First-principles data

| formula | case | theory | remark | filled KS level relative to the conduction band edge, charge state -1, as a hydroxyl next to two trapped electrons [eV] |
|---|---|---|---|---|
| interstitial hydrogen in amorphous indium hafnium oxide (In:Hf = 5:1) | mean over sites | DD-PBE0 | a learned potential made the glass; not checked against measurements; leaves out levels buried in the valence band, so may be too shallow; some of its traps are shallow in r2SCAN, and may ionise in a larger cell | -1.52 |